Computed values

| compound | space group | functional | result | observed |
|---|---|---|---|---|
| tetragonal intermetallic FeIr₆Zn | P4/mmm, no. 123 | r2SCAN | electronic DOS at the Fermi energy 0.81 per eV per atom | - |
| triclinic C₁₅H₁₆AlN₃O | P-1, no. 2 | r²SCAN+rVV10 shifted to the HSE06 gap | long-wavelength refractive index 1.86; clamped-ion dielectric permittivity ε(∞) 3.47; n at 589 nm 1.97; long-wavelength refractive-index anisotropy 0.552; optical birefringence at 589 nm 0.716; ν_d 8.8 | - |
| filled skutterudite CeOs₄P₁₂ | - | r2SCAN | bulk modulus K 188 GPa | bulk modulus = 150 GPa (filled skutterudite, LaFe4P12 type, x-ray diffraction) |
| LaAgSbO | P4/nmm | r2SCAN | bare intraband plasma frequency ħω_p 3.54 eV; lowest bare plasma energy over all polarisations 0.53 eV; ħω of the lowest plasmon 1.92 eV; width of the transparency window above the plasmon 0.54 eV; solar absorptance of an opaque sample 58 %; luminous transmittance of a 10 nm thick film 85 % | - |